Computed values

crystal	space group	case	functional	remark	γ_surf [J/m^2]
PdTiSi2(100)	#31	d_slab = 7.8 Å	PW91	doubtful: it includes the strain energy of another functional's geometry	1.04